Formula  Space group  Case  Functional  r²SCAN adsorption energy of H2O [eV]  r²SCAN adsorption energy of NH3 [eV]  E_ads(H2O) − E_ads(NH3) (r2SCAN) [eV]
ScCu2Si2  I4/mmm  -  r²SCAN  -0.78  -1.04  0.255
hcp holmium  -  (0001) surface plane  r²SCAN  -0.70  -0.82  0.122
Ti2FeRu2Rh3B2  Pbam  (3 1 0) surface plane  r²SCAN  -1.07  -1.31  0.238
SmAg2Si2  I4/mmm  (1 1 2) surface plane  r²SCAN  -0.92  -1.09  0.165
Cu13Si2  Cmcm  (0 0 1) surface plane, slab: large  r²SCAN  -0.34  -0.69  0.349
LiCu2Sn  P63/mmc  (11-20) surface plane  r²SCAN  -0.68  -0.75  0.065
Cu4Ge  I4/m  (121) surface  r²SCAN  -0.31  -0.61  0.299
orthorhombic NiGe  Pnma  (011) surface  r²SCAN  -0.29  -0.62  0.332
gamma-CuTi-type TiAg  -  (0 0 1) surface plane  r²SCAN  -0.25  -0.35  0.10
Ta4MoFe  P4/mmm  (1 1 0) surface plane  r²SCAN  -0.89  -1.28  0.393